DFT results

Within DFT (r2SCAN), O at the Σ5 (310)[001] symmetric tilt grain boundary in fcc Rh (one solute atom per 0.91 nm²) (remark: not checked against measurements) is found to have a free-surface segregation energy from an interstitial site in bulk Rh (negative if bound) (solute at its most stable site on either fracture surface) of -3.45 eV.